Simulation summary

At the ωB97X-D3(BJ) level, the transition state of the gas-phase oxidative addition Ru(cod)(CO)2 + CH3CH2I → Ru(C2H5)(cod)I(CO)2 (singlet path; cod: 1,5-cyclooctadiene) shows an absolute value of the imaginary frequency of 513 cm-1 and a Hirshfeld partial charge summed over the first reactant's atoms of 0.01 e.
According to RPBE//rev-vdW-DF2, the elementary step HCHO* → CH$_{2}$* + O* on the Al/Cu-terminated η2-CuAl(001) surface, with cell axes ordered b < c < a (remark: not checked against measurements) has a reaction energy with each species adsorbed separately of -0.71 eV.
At the HSE06 on r2SCAN geometries level, an O atom (bonded to 3 In and 1 Ga at 1.87 to 2.26 Å) in amorphous In-Ga oxide (In:Ga = 2:1) (defect-free, quenched sample 6) (remark: such values missed their lab check; a learned potential made the glass) shows an electric quadrupole coupling constant C_Q of the O-17 nucleus of 1.77 MHz.
At the finite-field PBEsol level, those unreacted O-H bonds that were held in place (3 per cell) around the step O-H* + ZrCl4 → O-ZrCl3* + HCl on hydroxylated m-HfO$_{2}$($\bar{1}$11) with 2.3 terminal and 2.3 bridging OH groups per nm² (1.3 nm² cell) (remark: not checked against measurements; the product may have lower forms; each bond is taken as a local mode) shows a summed IR stretch intensity (after the step, E ⊥ surface) of 52 km/mol.
At the rev-vdW-DF2 level, an ordered monolayer of the phosphonic acid C6H7O3P (R-PO(OH)2 → RPO3* + H2, R = phenyl) on clean aluminum (111) surface (remark: this kind of calculation missed its lab check; at one density or more, the molecules pull a cation off the surface, and may etch it) shows a most favourable monolayer density in terms of energy per molecule (of 3.63, 4.15 and 4.84) of 4.84 molecules/nm².
According to ωB97X-D3(BJ), the transition state of the gas-phase protolysis Zr(N(CH3)2)4 + CH3OH → Zr(N(CH3)2)3(CH3O) + HN(CH3)2 (singlet path) has an absolute value of the imaginary frequency of 317 cm-1 and a Hirshfeld partial charge summed over the first reactant's atoms of -0.02 e.
At the HSE06 on r2SCAN geometries level, a Zn atom (bonded to 4 O; 3.90 Å from the defect) at interstitial H (charge -1; as H on metal; nearest metals Zn at 1.6 Å, Ga at 2.6 Å, Zn at 2.7 Å, Zn at 3.0 Å and Ga at 3.0 Å) in amorphous GaZnO_x (Ga/Zn = 1/5) (remark: such values missed their lab check; a learned potential made the glass; usually not the lowest form at this charge; includes a lasting rearrangement of the glass) shows a C_Q(⁶⁷Zn) of 14.0 MHz.
At the LDA level, a (001)-oriented BaTiO$_{3}$/BaSnO$_{3}$ perovskite superlattice (1 and 1 cation planes in turn, stress-free, space group Amm2, pseudocubic axes a ≤ b, single domain at 0 K and fixed strain) (remark: the same calculation in r2SCAN+rVV10 missed its lab check) shows a static relative permittivity ε$_{r}$ (lowest principal value) of 23.9, an intermediate principal component of the diagonalized static dielectric tensor of 27.7 and an ε$_{static}$ (largest eigenvalue) of 31.5.